Calculated properties

compound, space group, theory, bulk modulus [GPa]
Mg3SeO6, No. 148, GGA-PBEsol, 139
Ru-Ir-Cu-Al compound Ru4IrCu3Al6, No. 38, PET-OMAD-S (machine-learned potential), 181
hafnium cobalt nickel silicide (HfCoNiSi2), No. 119, SevenNet-l3i5 (machine-learned potential), 200
Ga2SbP, No. 115, GGA-PBEsol, 65